DFT results

According to PET-OMat, on slabs that it relaxed and DFT didn't, rock-salt LaS (space group Fm-3m) has a mean surface energy γ of the equilibrium morphology, with slab geometries optimised by an ML potential alone of 0.52 J m⁻², a surface area contribution of the main facet family to the equilibrium morphology (slabs optimised with an ML potential alone) of 100 %, a Wulff shape flatness (slabs relaxed with an MLIP only) of 1, a Wulff shape elongation (slabs relaxed with an MLIP only) of 1 and a sphericity of the equilibrium crystal shape (MLIP-only slab relaxation) of 0.81. According to PET-OMat, on slabs that it relaxed and DFT didn't, Al2Be3Ni (space group R-3m, rhombohedral) (face: (0 0 1)) has a mean surface energy γ of the equilibrium morphology, with slab geometries optimised by an ML potential alone of 1.67 J m⁻², a surface area contribution of the main facet family to the equilibrium morphology (slabs optimised with an ML potential alone) of 28 %, a Wulff shape flatness (slabs relaxed with an MLIP only) of 1, a Wulff shape elongation (slabs relaxed with an MLIP only) of 1, a sphericity of the equilibrium crystal shape (MLIP-only slab relaxation) of 0.97 and a {001} facet fraction in the Wulff construction (MLIP-relaxed slabs, no DFT relaxation) of 9 %. According to PET-OMat, on slabs that it relaxed and DFT didn't, beta-Li3PO4 (space group Pmn21) has a mean surface energy γ of the equilibrium morphology, with slab geometries optimised by an ML potential alone of 0.54 J m⁻², a surface area contribution of the main facet family to the equilibrium morphology (slabs optimised with an ML potential alone) of 56 %, a Wulff shape flatness (slabs relaxed with an MLIP only) of 1.14, a Wulff shape elongation (slabs relaxed with an MLIP only) of 1.64 and a sphericity of the equilibrium crystal shape (MLIP-only slab relaxation) of 0.84. According to PET-OMat, on slabs that it relaxed and DFT didn't, ZnSnF6 (space group R-3) has a mean surface energy γ of the equilibrium morphology, with slab geometries optimised by an ML potential alone of 0.31 J m⁻², a surface area contribution of the main facet family to the equilibrium morphology (slabs optimised with an ML potential alone) of 100 %, a Wulff shape flatness (slabs relaxed with an MLIP only) of 1, a Wulff shape elongation (slabs relaxed with an MLIP only) of 1.11 and a sphericity of the equilibrium crystal shape (MLIP-only slab relaxation) of 0.81.